With r2SCAN, we obtain for RhPdGa (I4mm) a width of hyperbolic range of 0.00 eV and a mean interband ε2 from 800 to 2500 nm of 32. With r²SCAN+rVV10, we obtain for CsTlCuCl6 (C2) a formation energy of -1.21 eV/atom.